compound; symmetry; case; method; result
tetragonal Nb5Mo4Fe; P4/mmm; (1 1 0) slab, 9.0 Å thick layer; HISS; net spin moment 0.22 μ_B/atom
ZrSnO4; C2/c; (001) surface, 7.6 Å film; DFT-r2SCAN; surface energy per unit area 1.26 J/m^2